| crystal | symmetry | case | functional | result |
|---|---|---|---|---|
| BaMg2Sb2 | I4/mmm, tetragonal | - | DFT-HSE06 | computed electronic band gap 0.89 eV |
| Pt2P3N | P21, monoclinic | uniaxial strain ∥ [010]: -4.5% | PBE0 | computed direct band gap 1.940 eV |